Simulation summary

SiO2/4H-SiC(11-20) stack, O vacancy (charge +2; 1.7 Å into the amorphous SiO2 from the interface; nearest its centre are H at 0.9 Å, Si at 1.7 Å and O at 2.3 Å) in a stack by PBEsol on HSE06 geometries (remark: atoms' shifts narrowly missed their lab check; one small model of the interface; a bond of the stack has broken) -> initial-state contribution to the defect-induced Si 2p binding-energy shift of an atom 2.9 Å from the defect's center 2.39 eV, initial-state contribution to the defect-induced O 1s binding-energy shift of an atom 3.1 Å from the defect's center 0.61 eV, defect-induced initial-state O 1s binding-energy shift for one atom 3.2 Å from the defect center (lower-valued of 2 site types at that distance) 0.56 eV, defect-induced ΔE_B(O 1s) (initial state, one atom 3.2 Å from the defect center, higher of 2 distinct values there) 0.71 eV, initial-state contribution to the defect-induced C 1s binding-energy shift of an atom 3.2 Å from the defect's center 1.48 eV, defect-induced initial-state O 1s binding-energy shift for one atom 3.3 Å from the defect center (lower-valued of 2 site types at that distance) 0.69 eV